According to r2SCAN, the lithium rhodium hydride Li<sub>2</sub>RhH<sub>4</sub> (I4/mmm, No. 139) has an interband part of Im ε(ω) at a photon energy of 3 eV of 1.0 and an interband part of Im ε(ω) at a photon energy of 5 eV of 3.6.
According to r2SCAN, the calcium ruthenium iridium germanide Ca<sub>2</sub>RuIr<sub>3</sub>Ge<sub>4</sub> (P-4m2, No. 115) has an interband part of Im ε(ω) at a photon energy of 3 eV of 9.5 and an interband part of Im ε(ω) at a photon energy of 5 eV of 5.9.
According to r2SCAN, the calcium copper arsenide Ca<sub>2</sub>Cu<sub>2</sub>As<sub>3</sub> (Cmcm, No. 63) has an interband part of Im ε(ω) at a photon energy of 3 eV of 12 and an interband part of Im ε(ω) at a photon energy of 5 eV of 8.5.
According to r2SCAN, intermetallic Zr<sub>5</sub>MoZn<sub>4</sub> (P4/mmm, No. 123) has an interband part of Im ε(ω) at a photon energy of 3 eV of 18 and an interband part of Im ε(ω) at a photon energy of 5 eV of 7.5.
At the r2SCAN level, intermetallic YAu<sub>11</sub>In (C2/m, No. 12) shows an interband part of Im ε(ω) at a photon energy of 3 eV of 8.9 and an interband part of Im ε(ω) at a photon energy of 5 eV of 4.7.
At the r2SCAN level, Y<sub>3</sub>CBi (P4/mbm, No. 127) shows an interband part of Im ε(ω) at a photon energy of 3 eV of 8.8 and an interband part of Im ε(ω) at a photon energy of 5 eV of 8.0.
At the r2SCAN level, Ca4RhZn (C2/c) shows an interband part of Im ε(ω) at a photon energy of 3 eV of 4.6 and an interband part of Im ε(ω) at a photon energy of 5 eV of 3.3.
At the r2SCAN level, intermetallic Nb<sub>6</sub>PdSn (Cmmm, No. 65) shows an interband part of Im ε(ω) at a photon energy of 0.5 eV of 91, an interband part of Im ε(ω) at a photon energy of 0.75 eV of 61, an interband part of Im ε(ω) at a photon energy of 1 eV of 49, an interband part of Im ε(ω) at a photon energy of 1.25 eV of 44, an interband part of Im ε(ω) at a photon energy of 1.5 eV of 37 and an interband part of Im ε(ω) at a photon energy of 2 eV of 32.